DFT results

Within DFT-PBEsol, SrCaTi<sub>2</sub>O<sub>6</sub> in I-42m is found to have a mean atomic volume of 11.4 A^3/atom.

Within MACE-MPA-0 (machine-learned potential), Ba<sub>2</sub>TiMnO<sub>6</sub> in P4/mmm (remark: not the ground state) is found to have a mean atomic volume of 12.9 A^3/atom.